Calculated properties

According to r2SCAN meta-GGA, Ba2O(SO4) in C2/m has an enthalpy of formation of -2.5 eV atom⁻¹. According to r2SCAN+rVV10, InI2Br in No. 1 has a V/N of 37 Å3/atom. At the r2SCAN meta-GGA level, the (114) surface of La3Ti2N6 in I4/mmm shows a WF of 2.5 eV. At the r2SCAN meta-GGA level, orthorhombic Cu2GeSe3 in No. 44 shows an elongation of the equilibrium morphology of 1.04, an equilibrium crystal shape (ECS) flatness of 1.121, a Wulff-shape surface energy Σγ_hkl A_hkl/ΣA_hkl of 0.34 J/m^2, a formation energy at a particle size of 5 nm of -0.231 eV atom⁻¹ and a sphericity of the Wulff shape of 0.88.